Simulation summary

formula  symmetry  theory  remark  hole effective mass (harmonic mean over directions) [m₀]
Cd$_{3}$SnSe$_{4}$  I$\bar{4}$2m, #121  DFT-r2SCAN  -  0.770
P$_{2}$WO$_{8}$  P$\bar{3}$m1, #164  DFT-r2SCAN  doubtful  6.113